First-principles data

BiScO3/LaxY1−xLuO3 (x = 0.5) heterostructure on PrScO3(001); a dielectric-dependent hybrid + spin-orbit coupling; hole barrier from the first layer into the second: 0.329 eV; computed first layer's gap: 3.48 eV; computed second layer's gap: 6.45 eV